First-principles data

| compound | space group | case | method | result |
|---|---|---|---|---|
| tetragonal Ga$_3$ZnCa | I4mm, No. 107 | - | DFT-r2SCAN | volume 19.1 Å³ per atom |
| trigonal MoTiN$_2$ | P$\bar{3}$m1, No. 164 | - | DFT-r2SCAN | lattice constant a 2.862 Å; lattice constant c 5.544 Å |
| TaFeTe2 | P3m1 | - | rVV10 | calculated band gap 0.00 eV |
| monoclinic ordered Rb$_{0.2}$Na$_{0.8}$I | C2/m, No. 12 | - | HISS+SOC | calculated smallest direct gap 4.589 eV |
| hexagonal SnNi$_2$Te$_2$ | P6$_3$/mmc, No. 194 | two-dimensional crystal, layer count 2 | r²SCAN+D3(BJ) | work function 5.01 eV |
| tetragonal SnInMg$_6$ | P4/mmm, No. 123 | lead on the indium site, site fraction 1/8 | DFT-HSE06 | substitution energy 0.11 eV |
| orthorhombic Nb$_2$Cs$_5$S$_4$Br$_9$ | Immm, No. 71 | neutral hydrogen in an interstitial position, 40-atom simulation cell | r²SCAN+D3(BJ) | net spin moment of the cell 1 μB; largest spin moment on one atom 0.405 μB |
| Zr2TiSnTe8 | P2/m | Se substituting for Te (next to 1 Sn, 1 Ti and 1 Zr), 1 in 16 | rVV10 | density of states within about 0.4 eV of the Fermi level 0.483 states/eV per atom |